Calculations on a neutral Sn-on-Rh antisite in HfRhPdSn (F-43m) (32-site supercell) with r2SCAN yield a D(E) averaged from about 0.4 eV below to about 0.4 eV above EF of 0.454 states/eV per atom.
With HSE06, we obtain for Ga8P3As5 (P2) a calculated width of the largest electronic gap close to EF of 1.857 eV and a calculated highest occupied to lowest unoccupied eigenvalue gap of 1.857 eV.
With HSE06, we obtain for substitutional In on the Cu site in CuPN2 (I-42d) (sublattice concentration 1/8) (remark: doubtful: it includes the strain energy of another functional's geometry) a substitutional energy of 4.0 eV.
Calculations on CuSiO3 (Pmma) with OFR2 (remark: not the ground state) yield a largest local magnetic moment (spin contribution) of 0.654 μB.
With PET-MAD-S 1.6 (machine-learned potential), we obtain for the (10-10) surface of Po (R-3m) (6.9 Å film) a γ_surf of 0.3 J/m2.
Calculations on substitutional Mg on the Sb site in BaCuSbSe3 (P-1) (sublattice concentration 1/6) with r2SCAN yield a unit cell dimension a of 4.136 Å, a lattice parameter b of 8.898 Å, a lattice parameter c of 9.218 Å, a mean distance between the dopant and its 6 nearest neighbours of 2.789 Å and a per-atom volume change ΔV/V0 of -0.310 %.
With PBEsol, we obtain for Tl3CdSb (P21/m) a crystallographic density Dx of 10.34 g/cm^3 and an average distance d_avg from Sb to the 12 nearest atoms of 3.436 Å.
With HSE06, we obtain for substitutional W on the Mo site in A15 Mo3Ge (sublattice concentration 1/24) a D(E) averaged from about 0.4 eV below to about 0.4 eV above EF of 0.399 states/eV per atom.